Computed values

When rutile TiO2 with 1 Ti replaced by Al and 1 interstitial hydrogen in a supercell of 8 formula units (film orientation: (101), in-plane lattice: clamped to IrO2, space group: P1, configuration: lowest in energy found) is calculated with r2SCAN+rVV10 (remark: not checked against measurements; for one orientation of the dopants; the film keeps a shear from its dopants' order), the in-plane misfit strain from the basal lattice constant (tensile positive) is -2.29 % and the in-plane lattice-mismatch strain via c (negative if compressive) is 7.42 %.
We ran DFT-PBEsol on rutile TiO2 with 2 Ti replaced by Al and 1 oxygen vacancy in a supercell of 8 formula units (lowest arrangement found, (110) film strained 50% of the way to the lattice of RuO2, space group Cm) (remark: not checked against measurements; the film keeps a shear from its dopants' order) and found that its in-plane misfit strain from the basal lattice constant (tensile positive) is -0.90 % and its in-plane lattice-mismatch strain via c (negative if compressive) is 2.48 %.